r2SCAN+rVV10 run on Ag2GaSnTe4 (Fmm2) finished: Te 5p partial density of states at the Fermi level per eV per Te atom = 0.28